DFT results

compound	space group	theory	lowest optical phonon at the zone centre (negative if imaginary) [cm⁻¹]
InGa3P3As	Amm2	HSE06 hybrid DFT	63.03
AgInMg2Te4	I-42m	DFT (PBEsol)	36.78